According to transition-state theory on optB88-vdW//r²SCAN+rVV10, the reaction [C11H19O2]* + Ru(tmm)(CO)3 → [C11H19O2]Ru(tmm)(CO)2* + CO (Ru(tmm)(CO)3 = tricarbonyl(trimethylenemethane)ruthenium) at a full inhibitor layer of 2,2,6,6-tetramethyl-3,5-heptanedione (enol) (bound by Hthd → C11H19O2* + ½ H2; 1.7 per nm²), less one molecule per cell, on bare TiN(100) (1.78 nm² cell, gas at 10 Pa) (remark: not checked against measurements; a lower path may exist; a structure isn't fully relaxed; from a constrained structure, not a true saddle; its electronic state is in doubt; the final products' energy is unknown; with estimated vibrations) has a log10(net TOF / s⁻¹) at 150 °C, without competing reactions of -33.5, a log10(net TOF / s⁻¹) at 250 °C, without competing reactions of -27.0 and a log10(net TOF / s⁻¹) at 350 °C, without competing reactions of -23.1.
At the transition-state theory on optB88-vdW//r²SCAN+rVV10 level, the reaction [C8H17O3P]* + HfCl4 → Cl* + [C8H17O3P]HfCl3* at a full inhibitor layer of octylphosphonic acid (bound by OctPO3H2 + OH* → PC8H17O3* + H* + H2O; 5.0 per nm²) on a-HfO₂ with an OH site density of 6.7 sites/nm² (1.19 nm² supercell, gas pressure 10 Pa) (remark: not checked against measurements; one patch of a glass that a learned potential made; the product can fall back, so it assumes a further step that takes 1 s; the reference layer relaxed to a lower form; the top may be a constrained point on the way into the layer; with estimated vibrations) shows a log10(net TOF / s⁻¹) at 150 °C, without competing reactions of -22.6, a log10(net TOF / s⁻¹) at 250 °C, without competing reactions of -21.0 and a log10(net TOF / s⁻¹) at 350 °C, without competing reactions of -19.9.
At the transition-state theory on rev-vdW-DF2//r²SCAN+rVV10 level, the reaction [C6H5FN]* + MoCl5 → Cl* + [C6H5FN]MoCl4 at a full inhibitor layer of FC6H4NH2 (bound by FC6H4NH2 + OH* → C6H5NF* + H2O; 3.6 per nm²), less one molecule per cell, on a-Al₂O₃ with an OH site density of 7.2 sites/nm² (1.11 nm² supercell, gas pressure 10 Pa) (remark: not checked against measurements; from a constrained structure, not a true saddle; one patch of a glass that a learned potential made; the products lie above the transition state; the separated products may be too high; the slab has a lower form; with estimated vibrations) shows a log10(net TOF / s⁻¹) at 250 °C, without competing reactions of -3.7, a log10(net TOF / s⁻¹) at 400 °C, without competing reactions of -3.3 and a log10(net TOF / s⁻¹) at 550 °C, without competing reactions of -3.1.
At the transition-state theory on r²SCAN+rVV10 level, the reaction Ru(tmm)(CO)3 → Ru(tmm)(CO)2* + CO (Ru(tmm)(CO)3 = tricarbonyl(trimethylenemethane)ruthenium) at a full inhibitor layer of (dimethylamino)trimethylsilane (bound by SiMe3(NMe2) → SiC3H9* + C2H6N*; 0.7 per nm²) on dehydrated amorphous SiO₂ with 1.4 free OH groups per nm² and strained, exposed Si atoms (1.45 nm² supercell, gas pressure 10 Pa) (remark: not checked against measurements; one patch of a glass that a learned potential made; the slab has a lower form; with estimated vibrations) shows a log10(net TOF / s⁻¹) at 150 °C, without competing reactions of -12.0, a log10(net TOF / s⁻¹) at 250 °C, without competing reactions of -9.9 and a log10(net TOF / s⁻¹) at 350 °C, without competing reactions of -8.5.
At the transition-state theory on rev-vdW-DF2//r²SCAN+rVV10 level, the reaction Ru(EtCp)2 → C14H17Ru* + H* (by C-H scission; Ru(EtCp)2 = bis(ethylcyclopentadienyl)ruthenium) at a full inhibitor layer of octylphosphonic acid (bound by OctPO3H2 → PC8H18O3* + ½ H2; 5.4 per nm²), less one molecule per cell, on Cu (111), bare (1.48 nm² supercell, gas pressure 10 Pa) (remark: not checked against measurements; from a constrained structure, not a true saddle; the final products' energy is unknown; the inhibitors move aside, over an unknown barrier; the reference layer relaxed to a lower form; with estimated vibrations) shows a log10(net TOF / s⁻¹) at 150 °C, without competing reactions of -40.4, a log10(net TOF / s⁻¹) at 250 °C, without competing reactions of -32.8 and a log10(net TOF / s⁻¹) at 350 °C, without competing reactions of -27.6.
At the transition-state theory on optB88-vdW//r²SCAN+rVV10 level, the reaction [C4H9S]* + MoF6 → F* + [C4H9S]MoF5* at a full inhibitor layer of butanethiol (bound by BuSH → C4H9S* + ½ H2; 6.1 per nm²) on W (110), bare (1.48 nm² supercell, gas pressure 10 Pa) (remark: not checked against measurements; each molecule is taken to wait as the bound ion; from a constrained structure, not a true saddle; the adsorbed precursor is ionized, so this holds only at about one per cell; the product can fall back, so it assumes a further step that takes 1 s; the top may be a constrained point on the way into the layer; with estimated vibrations) shows a log10(net TOF / s⁻¹) at 250 °C, without competing reactions of -14.5, a log10(net TOF / s⁻¹) at 400 °C, without competing reactions of -12.2 and a log10(net TOF / s⁻¹) at 550 °C, without competing reactions of -12.2.
According to transition-state theory on rev-vdW-DF2//r²SCAN+rVV10, the reaction [C12H28NSi]* + MoO2Cl2 → Cl* + [C12H28NSi]MoO2Cl* at a full inhibitor layer of (dimethylamino)dimethyl(octyl)silane (bound by SiMe2(nOct)(NMe2) → SiC12H28N* + ½ H2; 2.6 per nm²) on Mo (110), bare (1.54 nm² supercell, gas pressure 10 Pa) (remark: not checked against measurements; from a constrained structure, not a true saddle; the adsorbed precursor is ionized, so this holds only at about one per cell; the product can fall back, so it assumes a further step that takes 1 s; the top may be a constrained point on the way into the layer; with estimated vibrations) has a log10(net TOF / s⁻¹) at 250 °C, without competing reactions of -11.0, a log10(net TOF / s⁻¹) at 400 °C, without competing reactions of -11.8 and a log10(net TOF / s⁻¹) at 550 °C, without competing reactions of -12.2.
At the transition-state theory on r²SCAN+rVV10 level, the reaction C8H20NSi* → CH2* + C7H18NSi* at a full inhibitor layer of butyl(dimethylamino)dimethylsilane (bound by SiMe2(nBu)(NMe2) → SiC8H20N* + ½ H2; 1.9 per nm²) on Ru (0001), bare (1.57 nm² periodic slab model) (remark: this method missed its lab check on layers' densities and losses; faster ways of decomposing weren't searched; the product can fall back, so it assumes a further step that takes 1 s; the products may lie far above their lowest places; with estimated vibrations) shows a log10(net TOF / s⁻¹) at 150 °C, without competing reactions of 5.2, a log10(net TOF / s⁻¹) at 250 °C, without competing reactions of 4.0, a log10(net TOF / s⁻¹) at 350 °C, without competing reactions of 3.3 and a log10(net TOF / s⁻¹) at 450 °C, without competing reactions of 2.7.